{"formula": "WFe", "sg": "Cmmm, #65", "case": "biaxial ε_∥ = -2.4%, (001) plane", "xc": "PBEsol", "longest distance from W to its first shell of neighbours [Å]": 3.054, "strain normal to the (001) plane [%]": 2.131}
{"formula": "Ga2BiCl", "sg": "P-6m2, #187", "case": "lattice fixed to that of Ga2SbCl", "xc": "vdW-DF-C09", "density of states within about 0.2 eV of the Fermi level [states/eV per atom]": 0.304}
{"formula": "Mn3SnP", "sg": "R-3m, #166", "xc": "PBE", "volume [Å³ per atom]": 17}
{"formula": "Hf3Se2S4", "sg": "P-1, #2", "xc": "WC", "remark": "doubtful", "mean electron mass [electron masses]": 0.50}
{"formula": "AuCu3-type LaSn3", "case": "uniaxial strain ε = +1.5% along [001]", "xc": "PBEsol", "lowest optical phonon at the zone centre (negative if imaginary) [cm⁻¹]": 55.98}
{"formula": "MgZn3S2Se2", "sg": "P3m1, #156", "case": "uniaxially strained by -2.25% along [0001], zero transverse strain", "xc": "PBE", "theoretical smallest direct gap [eV]": 1.586}
{"formula": "Ca3WO6", "sg": "R-3, #148", "xc": "PBEsol", "lowest optical phonon at the zone centre (negative if imaginary) [cm⁻¹]": 101.8, "mean electronic relative permittivity": 4.034, "long-wavelength refractive index (mean over directions)": 2.008, "birefringence (extraordinary less ordinary index)": -0.046}
{"formula": "SrAu5", "sg": "P6/mmm, #191", "xc": "PBEsol", "remark": "doubtful", "density of states within about 0.2 eV of the Fermi level [states/eV per atom]": 0.345}